DFT results

At the r2SCAN+U level, MnPdF3 [P4/mmm, #123] shows a formation energy of -1.82 eV/atom.
According to r2SCAN linear response, CsFeO2 [Fd-3m, #227] has a magnon band width W_mag (linear-response method) of 213 meV, a linear-response Curie–Weiss temperature Θ_CW of -1749 K and a magnon velocity from linear response of 68.9 km/s.
At the r2SCAN meta-GGA level, Ti2As [I4/mmm, #139] shows a shear modulus of 66 GPa and a Young's modulus of 171 GPa.
According to r2SCAN+rVV10, V2OCl2 [P-6m2, #187] has a largest site-resolved magnetic moment of 2.09 μ_B, a magnetic polarization J of 0.00 T and a FM stabilisation energy against the most favourable competing order of -420.4 meV per magnetic atom.